Computed values

r2SCAN + one-dimensional multiphonon theory with HSE06 coupling predicts that a Rh dopant on a Ga site (RhGa) in wurtzite GaN (total spin moment of 0 μB in the +2 charge state and 1 μB in the +1 charge state) (remark: such values missed their lab check badly, and real capture can be far faster) has a σp (direct multiphonon, 300 K, q = +1) of 6.3e-17 cm².

LAK on r2SCAN geometries predicts that an In atom (bonded to 5 O; to 6 O without the defect; 2.60 Å from the defect) at an O vacancy (charge +2; the missing O was bonded to 3 In and 1 Ga; nearest metals Ga at 2.1 Å, In at 2.5 Å, In at 2.5 Å, In at 2.6 Å and Zn at 2.8 Å) in amorphous mixed oxide of indium, gallium and zinc in the atomic proportions 4:1:1 (remark: such values missed their lab check, which had only other elements; a learned potential made the glass) has a ¹¹⁵In quadrupolar coupling constant C_Q of -245 MHz.

rev-vdW-DF2 gives Al(N(CH3)2)3Cl adsorbed on Al-terminated θ-CuAl2(001) a shortest Al(adsorbate)–Al(surface) bond length of 3.04 Å, a shortest N–Al bond length between adsorbate and surface of 2.06 Å, a largest Al-N bond length inside the adsorbate of 1.96 Å, an intramolecular C–N bond length of the adsorbed species of 1.49 Å and an intramolecular Al–Cl bond length of the adsorbed species of 2.17 Å.

HSE06 predicts that the complex formed by a F dopant on an O site and a Si dopant on a Hf site (FO–SiHf) in monoclinic ordered Hf₀.₅Zr₀.₅O₂ (space group Pc) (alloy with ordered site occupancies, energetically preferred defect structure taken separately for each charge) (remark: not checked against measurements) has a formation energy change ΔE_form at the VBM for defect charge -1 and a -1.5% hydrostatic change in cell volume of 147 meV, a formation energy change ΔE_form at the VBM for defect charge -1 and a +1.5% hydrostatic change in cell volume of -153 meV, a ΔE_form (-2% biaxial strain, (001) plane, q = -1, EF at VBM) of 389 meV, a ΔE_form (+2% biaxial strain, (001) plane, q = -1, EF at VBM) of -508 meV, a formation energy relative to the unstrained crystal at -1% strain under [100] uniaxial stress, charge -1, Fermi energy at the valence band edge of 54 meV and a formation energy relative to the unstrained crystal at +1% strain under [100] uniaxial stress, charge -1, Fermi energy at the valence band edge of -74 meV.

PBE0-D3(BJ)//ωB97X-D3(BJ) gives the gas-phase dissociative electron attachment e⁻ + AsH2(NHtBu) → AsH(NHtBu) + H⁻ (remark: not checked against measurements) a thermodynamic energy threshold E_thr at 0 K of 2.15 eV.

r2SCAN+rVV10 gives a Cl atom (bonded to W, and to Al and 2 Ru of the surface) of intact adsorbed WCl6 on bare RuAl(110) surface (θ = 1.00 nm⁻²) (remark: at best metastable, as a reacted form is lower) a Cl-W bond distance of 2.51 Å, a r(Cl_ads–Al_surf) of 2.54 Å, a r(Cl_ads–Ru_surf) of 2.58 Å and a z − z(top heavy atom of the adsorbate-free surface) of 2.0 Å.

r2SCAN with HSE06 band edges gives the Ru interstitial (Ruᵢ) in monoclinic ZrO₂ (space group P2₁/c) (remark: a lower state may be missing) a zero-phonon line (ZPL) for hole capture at q = +1 of 2.72 eV, a Franck–Condon shift for hole capture at charge +1 of 1.37 eV, a mean energy of the phonons coupled to hole capture by a centre of charge +1 of 41 meV, a classical activation energy for non-radiative capture of a hole by the defect with charge +1 of 0.33 eV and a luminescence band width at 300 K for capture of a hole by the defect with charge +1 of 0.69 eV.

PBEsol predicts that V_B in zinc-blende BP (charge state -3) (remark: from a small supercell, whose images affect the defect strongly; a lower structure may have been missed; this charge state may not be the stable one) has a d(vac–P) for the 4 P atoms closest to the vacancy of 1.86 Å.

r2SCAN gives C on Si's site in α-quartz SiO2 (space group P3221) (net spin 1 μB at charge -1 and 0 μB at charge -2) (remark: it has rearranged away from the named sites; one charge is never the lowest (negative U); the same atoms are lower as another defect; a lower electronic state was found; such values missed their lab check) a luminescence band width at 0 K for capture of a hole by the defect with charge -2 of 0.69 eV.

ωB97M-V//ωB97X-D3(BJ) predicts that the gas-phase dissociative ionization e⁻ + Zr(OMe)4(NH3) → Zr(OMe)3(NH3)⁺ + OCH3 + 2 e⁻ (remark: not checked against measurements) has a thermodynamic energy threshold E_thr at 0 K of 9.11 eV.

r2SCAN gives a Zn atom (bonded to 3 O; to 4 O without the defect; 2.61 Å from the defect) at an O vacancy (charge 0; the missing O was bonded to 1 Ga and 3 Zn; nearest metals Ga at 1.6 Å, Zn at 1.7 Å, Zn at 2.5 Å, Zn at 2.6 Å and Zn at 3.7 Å) in low-density non-crystalline InGaZnO₄ (mass density 5.24 g/cm³) (remark: not checked against measurements; a learned potential made the glass; with the core hole its sign may differ) a Zn 1s BE shift (initial state only) vs. mean Zn BE of the defect-free film of 0.82 eV and a change in the atom's initial-state Zn 1s binding energy on introducing the defect of 0.67 eV.

r2SCAN predicts that a Ga atom (neighbours O at 1.88, 1.95, 1.96 and 2.17 Å; H at 1.58 Å; nearest metal Ga at 3.06 Å; 1.58 Å from the defect) at an O vacancy holding one H (charge +1; as H on metal; the missing O was bonded to 1 In and 2 Ga; nearest metals Ga at 1.9 Å, In at 2.5 Å, Ga at 2.9 Å, Ga at 2.9 Å and Ga at 3.3 Å) in amorphous mixed oxide of indium, gallium and zinc in the atomic proportions 1:4:1 (remark: such values missed their lab check; a learned potential made the glass) has a C_Q (e²qQ/h) of ⁷¹Ga of -20.4 MHz and an EFG tensor asymmetry of 0.87.

scalar-relativistic r2SCAN gives a free pair of neutral copper and osmium atoms (lowest-lying state found, unrestricted orbitals) (remark: spin-contaminated, so the true ground state's may differ) a twice the total spin projection (2S_z) at 0.6 Å of 1 and a twice the total spin projection (2S_z) at 1.4 Å of 1.

r2SCAN+rVV10 gives an adatom of Pd on free-standing pentagonal monolayer PdS₂ (remark: not checked against measurements) a formation energy of the neutral defect relative to bulk fcc Pd of 1.71 eV, a neutral defect formation energy (S-rich) of 2.35 eV and a neutral defect formation energy (Pd-rich) of 1.71 eV.

LAK on r2SCAN geometries gives an O atom (bonded to 3 In; 3.87 Å from the defect) at an O vacancy (charge +2; the missing O was bonded to 3 In and 1 Zn; nearest metals In at 2.4 Å, In at 2.4 Å, In at 2.4 Å, Zn at 2.9 Å and In at 3.2 Å) in amorphous mixed oxide of indium, gallium and zinc in the atomic proportions 3:1:2 (remark: such values missed their lab check; a learned potential made the glass) a ¹⁷O quadrupole coupling C_Q (eQV_zz/h) of 3.65 MHz.

r2SCAN+rVV10 predicts that a free-standing (10-10) film of 12 cation layers cut from α (corundum, R-3c) Al2O3 (indexed on a 4.8 × 4.8 × 13.0 Å cell, with 3 H2O taken up on each face per 62 Å² cell) (remark: not checked against measurements) has an energy above the bulk α polymorph (corundum, R3̄c) plus free H₂O at 0 K of 151.4 meV per cation.

HSE06 gives a Sb dopant on a Zn site (SbZn) in wurtzite ZnO (global-minimum configuration found for each charge state) (remark: not checked against measurements) an ε(+3/+1) − E_VBM at ΔV/V = -1.5% (hydrostatic) of 1.498 eV, an ε(+3/+1) − E_VBM at ΔV/V = +1.5% (hydrostatic) of 1.605 eV, a (+3/+1) charge transition level above the VBM at -1% strain under uniaxial stress along [100], most favorable defect orientation of 1.500 eV and a (+3/+1) charge transition level above the VBM at +1% strain under uniaxial stress along [100], most favorable defect orientation of 1.544 eV.

rev-vdW-DF2 gives the band of the Si-H stretch of SiH bonded to three Si (2 modes per cell) at the reacting site before the step SiH2Cl2(g) → SiH2Cl* + Cl* (at two bonded surface atoms (bare Si and bare Si)) on Si(110) surface with all other sites capped by H (cell area 1.3 nm²) an average bond length for the stretching mode of 1.507 Å.

r2SCAN gives a Ga atom (bonded to 4 O; 3.79 Å from the defect) at an O vacancy (charge +2; the missing O was bonded to 3 In and 1 Ga; nearest metals In at 2.2 Å, Ga at 2.3 Å, In at 2.5 Å, In at 2.6 Å and Ga at 3.8 Å) in a-InGaO (In:Ga = 1:1) (remark: not checked against measurements; a learned potential made the glass; without the cell's charged background, about 0.2 eV higher per unit of positive charge; with the core hole its sign may differ) a Ga 1s BE shift (initial state only) vs. mean Ga BE of the defect-free film of -0.09 eV and a change in the atom's initial-state Ga 1s binding energy on introducing the defect of 0.10 eV.

r2SCAN+rVV10 predicts that rock salt-type Ga₀.₇₅Sc₀.₂₅N:La (2.08% of cations) (σ = 0, single SQS configuration, Ga₃₅Sc₁₂LaN₄₈) (remark: this method missed its lab check) has a relative energy with respect to the wurtzite phase of 485.1 meV per formula unit.

r2SCAN-D4/SMD//B3LYP-D4 gives the aqueous cleavage of the Si-Ge bond of Si(GeH3)(OH)2-GeH3 (a cluster model of SiGe) by water (helped by HF) (3 further explicit waters, etchant at 1 mol/L, direct path with no adduct) (remark: this method missed its lab check; in ωB97M-V/SMD it lies below a neighboring minimum, so is no barrier from that side) a free energy of the second transition state (2 hydrogen transfers) with respect to the isolated reactants at 25 °C of 47.5 kJ/mol.

ωB97M-V//ωB97X-D3(BJ) predicts that gaseous SiH2(OSiH3) (name: dihydrido(siloxo)silicon) has a Si 3p character of the added electron's orbital in the geometry-optimised anion of 65 %, a Si 3s character of the added electron's orbital in the geometry-optimised anion of 21 %, a H 1s character of the added electron's orbital in the geometry-optimised anion of 10 % and a root-mean-square (RMS) radius of the orbital occupied by the extra electron in the geometry-optimized anion of 1.8 Å.

r2SCAN-D4//ωB97X-D3(BJ) gives the gas-phase dissociation WF5(NHMe) → WF5 + NHMe (remark: not checked against measurements) a 0 K bond dissociation energy of 3.43 eV.

RPBE gives Si_ad on Si-terminated C54-TiSi₂(011) (top atoms shifted to the lowest form found in the cut's own cell, with a the shortest axis and c the longest) (remark: the same calculation in r2SCAN missed its lab check on pure metals' adatoms; its lowest form is Si vacancy plus 2 × Si adatom; a lower path may exist; this form of the face wouldn't be stable in equilibrium) a migration energy barrier in the [1̄00] direction of 0.88 eV, an Em along [1̄00] (from the lowest metastable state on the path) of 0.66 eV, a migration energy barrier transverse to [1̄00] of 1.03 eV and a transition-state energy above the lowest-lying metastable state on the migration path across [1̄00] of 0.81 eV.

r2SCAN-D4//PBE0-D3(BJ) predicts that the gas-phase reaction RuF6 + H2 → RuHF5 + HF (remark: not checked against measurements; a species has a lower, rearranged form) has a reaction enthalpy at 298 K of 11.3 kJ/mol.

TASK on r2SCAN geometries gives 4H-SiC (P63mc) with a substitutional Ga concentration of 3.0×10²¹/cm³ (6.25% of C lattice sites) (neutral impurity under periodic boundary conditions, hexagonal-layer site surrounded by 4 Si, site-symmetry group 3m, cell held at the undoped r2SCAN lattice, without spin-orbit coupling) (remark: not checked against measurements; another form is close in energy, and other methods may prefer it; the valence band edge is ill-defined) a computed mean energy of the second-lowest minority-spin impurity band in the gap (above the valence band edge) of 1.07 eV, a computed bottom of the second-lowest minority-spin impurity band in the gap (above the valence band edge) of 0.57 eV, a computed top of the second-lowest minority-spin impurity band in the gap (above the valence band edge) of 2.70 eV, a filling of the second-lowest minority-spin impurity band in the gap of 84 %, a share on Ga of the second-lowest minority-spin impurity band in the gap of 33 % and a 2nd-lowest minority-spin in-gap IB weight on Ga's neighbors of 27 %.

transition-state theory on HSE06-D3(BJ)//r2SCAN+rVV10 gives the reaction NH3(g) → NH2* + H* (dissociative adsorption) at neighbouring atoms of two dimers in one row (bare Ge and bare Ge) on clean Ge(001)-2×1 (2.56 nm² cell) (remark: r2SCAN+rVV10 missed its lab check on barriers) a log10 r (r in s⁻¹ per free site), from the gas phase at 1 Torr and 300 °C of 0.2, a log10 r (r in s⁻¹ per free site), from the gas phase at 1 Torr and 400 °C of 0.4, a log10 r (r in s⁻¹ per free site), from the gas phase at 1 Torr and 500 °C of 0.6, a log10 k (s⁻¹) for barrier crossing from the adsorbed state, 300 °C of 0.9, a log10 k (s⁻¹) for barrier crossing from the adsorbed state, 400 °C of 2.6 and a log10 k (s⁻¹) for barrier crossing from the adsorbed state, 500 °C of 3.8.

ωB97M-V/C-PCM//B3LYP-D4 gives the reaction of the HF₂⁻ anion with Si(CH₂SiH₃)(OH)₂–NHSiH₃ (model compound for SiCN) that cleaves the Si–N linkage in water (with 3 extra explicit water molecules and 1 M etchant, via an associative route) (remark: this method missed its lab check) a ΔG(separated reactants → reactant complex) at 25 °C of 16.5 kJ/mol, a relative Gibbs energy of TS1 (Si-F formation, 25 °C, separated reactants taken as zero) of 77.2 kJ/mol, a G_rel of the intermediate (adduct, 25 °C, separated reactants as reference) of 18.9 kJ/mol and a relative free energy of the product complex (PC) at 25 °C, with the sum of the isolated reactants set to zero of -19.3 kJ/mol.

rev-vdW-DF2//r2SCAN+rVV10 gives the reaction AlEt3 → AlEt2* + Et* (AlEt3 = triethylaluminium) at a full inhibitor layer of aniline (bound by aniline → C6H6N* + ½ H2; 2.6 per nm²) on bare Mo(110) (1.54 nm² cell) (remark: not checked against measurements; from a constrained structure, not a true saddle; the inhibitors move aside, over an unknown barrier; the true top may be higher) an apparent barrier (transition state vs. separated reactants) of 2.05 eV, an activation energy from the adsorbed state of 2.96 eV and a ΔETS = ETS(with inhibitor) − ETS(without inhibitor), best site on each surface of 4.21 eV.

ωB97M(2)//PBE0-D3(BJ) predicts that the gas-phase reaction SiHMe(OEt)2 → SiH2Me(OEt) + MeCHO (remark: not checked against measurements) has an enthalpy of activation, ΔH‡, at T = 298 K for one step of 279.6 kJ/mol.

r2SCAN gives As on N's site in β-Si3N4 (space group P63/m) (on the N site with 3 Si neighbours at a mean 1.74 Å, net spin 1 μB at charge -1 and 0 μB at charge -2, in a metastable form at charge -2) (remark: one charge is never the lowest (negative U)) a configuration coordinate displacement ΔQ for the -1/-2 transition of 2.71 amu^½ Å and a maximum atomic displacement between charge states -1 and -2 of 0.27 Å.

LAK + Landauer transport predicts that the Σ55 (756)[11-2] symmetric tilt grain boundary in bcc W (remark: the same calculation in r2SCAN missed its lab check) has an ASR (area-specific resistance) of 1.58 fΩ m², a mean electron reflection probability of 53.8 % and a Landauer conductance per unit area of 0.3395 ×10¹⁵ S/m².